First-principles data

compound, space group, method, "electrons per atom (filled shells, Ba 5p)", "band centre from the valence band top (filled shells, Ba 5p) [eV]", "electrons per atom (filled shells, V 3d)", "band centre from the valence band top (filled shells, V 3d) [eV]", "electrons per atom (filled shells, O 2p)", "band centre from the valence band top (filled shells, O 2p) [eV]"
Li2Ba3V2O7Cl4, C2/m, r²SCAN, 6.0, -10.36, 3.0, -3.04, 4.9, -2.02